First-principles data

HSE06 gives orthorhombic Cu5Pd3 [Cmmm] (remark: doubtful: it includes the strain energy of another functional's geometry) an enthalpy of formation of -0.18 eV atom⁻¹.
N12 predicts that monoclinic Ga8Te5SeS2 [Pm] (remark: doubtful: it includes the strain energy of another functional's geometry) has an enthalpy of formation of -0.40 eV atom⁻¹.
PBEsol predicts that tetragonal Ga2AuAg3Ti2 [P4mm] has an enthalpy of formation of -0.09 eV atom⁻¹.
HSE06 gives tetragonal In5TiSc4 [P4/mmm] (remark: doubtful: it includes the strain energy of another functional's geometry) an enthalpy of formation of -0.48 eV atom⁻¹.
r²SCAN gives tetragonal SnGe4C2Si [I-4] an enthalpy of formation of 0.47 eV atom⁻¹.
TPSS predicts that HfPtPd2 [P4/mmm] (remark: doubtful: it includes the strain energy of another functional's geometry) has an enthalpy of formation of -0.97 eV atom⁻¹.
r²SCAN predicts that orthorhombic GaIn2Ag3Au3Y3 [Imm2] has an enthalpy of formation of -0.58 eV atom⁻¹.
r2SCAN-L gives Sc8Mg3ZnGa4 [Pm-3m] (remark: doubtful: it includes the strain energy of another functional's geometry) an enthalpy of formation of -0.40 eV atom⁻¹.
r2SCAN+SOC gives Nb2WMo3 [Cmmm] an enthalpy of formation of -0.11 eV atom⁻¹.
r²SCAN predicts that trigonal Zn6CuZr2 [P-3m1] has an enthalpy of formation of -0.24 eV atom⁻¹.
PET-OMat-S (machine-learned potential) predicts that orthorhombic NiZrSi [Imm2] has an enthalpy of formation of -0.88 eV atom⁻¹.
r²SCAN predicts that tetragonal Rh5IrTi2 [I4/mmm] has an enthalpy of formation of -0.70 eV atom⁻¹.
HSE06 gives orthorhombic ZnBaO2 [Cmcm] an enthalpy of formation of -2.09 eV atom⁻¹.
r2SCAN+rVV10 predicts that trigonal PbLa2I2 [P-3m1] has an enthalpy of formation of -1.54 eV atom⁻¹.
PBEsol gives orthorhombic Ti2ZrHfAs2 [Cmcm] an enthalpy of formation of -1.02 eV atom⁻¹.
PET-MAD-S 1.6 (machine-learned potential) predicts that monoclinic PtTiSn2S4Te4 [Cm] has an enthalpy of formation of -0.53 eV atom⁻¹.
PET-MAD-S 1.6 (machine-learned potential) predicts that Y4Lu4C3N [C2/m] has an enthalpy of formation of -0.70 eV atom⁻¹.
MACE-MPA-0 (machine-learned potential) gives a two-dimensional crystal of monoclinic Sn2TaHf2Se10 [C2/m] (layer count 1) (remark: doubtful: it includes the strain energy of another functional's geometry) an enthalpy of formation of -0.82 eV atom⁻¹.
SevenNet-l3i5 (machine-learned potential) predicts that orthorhombic In6Ti5Hf [Immm] has an enthalpy of formation of -0.18 eV atom⁻¹.
r²SCAN gives a two-dimensional crystal of monoclinic SnGeS2Se2 [P2_1/m] (layer count 1) (remark: doubtful: it includes the strain energy of another functional's geometry) an enthalpy of formation of -0.29 eV atom⁻¹.
SOGGA predicts that trigonal Ti4Mg2CN [P-3m1] (remark: doubtful: it includes the strain energy of another functional's geometry) has an enthalpy of formation of -0.77 eV atom⁻¹.
HSE06 predicts that monoclinic Hg4Cd3STe6 [Cm] has an enthalpy of formation of -0.40 eV atom⁻¹.
AM05 gives rhombohedral Y4Ba3O9 [R3] (remark: doubtful: it includes the strain energy of another functional's geometry) an enthalpy of formation of -3.30 eV atom⁻¹.
r²SCAN gives monoclinic TiSe2O6 [P2_1/c] an enthalpy of formation of -1.67 eV atom⁻¹.